Simulation summary

the gas-phase reaction SbH2(vinyl) → SbH2 + vinyl by PBE0-D3(BJ) → Sb-C distance to the leaving ligand in the reactant 2.136 Å, total Wiberg-Mayer bond order to the leaving ligand 0.95, relaxed force constant of the bond that breaks 225 N/m, Bader charge on the leaving ligand in the reactant -0.37 e, electronic dissociation energy to unrelaxed fragments 295 kJ/mol
gas-phase reaction SbPh3 → SbPh2 + Ph by PBE0-D3(BJ) → Sb-C distance to the leaving ligand in the reactant 2.147 Å, total Wiberg-Mayer bond order to the leaving ligand 0.90, relaxed force constant of the bond that breaks 218 N/m, Bader charge on the leaving ligand in the reactant -0.38 e, electronic dissociation energy to unrelaxed fragments 304 kJ/mol
gas-phase reaction Sb(iPr)3 → Sb(iPr)2 + iPr by PBE0-D3(BJ) → Sb-C distance to the leaving ligand in the reactant 2.191 Å, total Wiberg-Mayer bond order to the leaving ligand 0.90, relaxed force constant of the bond that breaks 183 N/m, Bader charge on the leaving ligand in the reactant -0.33 e, electronic dissociation energy to unrelaxed fragments 259 kJ/mol
gas-phase reaction SbH2(nPr) → SbH2 + nPr by PBE0-D3(BJ) → Sb-C distance to the leaving ligand in the reactant 2.167 Å, total Wiberg-Mayer bond order to the leaving ligand 0.96, relaxed force constant of the bond that breaks 197 N/m, Bader charge on the leaving ligand in the reactant -0.30 e, electronic dissociation energy to unrelaxed fragments 269 kJ/mol